First-principles data

| Formula | Space group | Case | Theory | Remark | Density of states within about 0.2 eV of the Fermi energy [states/eV per atom] |
|---|---|---|---|---|---|
| Ba2SrPd | Immm, #71 | (010)-oriented surface, d_slab = 12.1 Å | r2SCAN+SOC | - | 0.913 |
| MnPdTe4 | - | slab model of the (010) surface, ~8 Å slab cut parallel to {11-20} of the hexagonal parent structure, with Ni occupying the outermost Mn sites | r2SCAN meta-GGA | doubtful | 0.519 |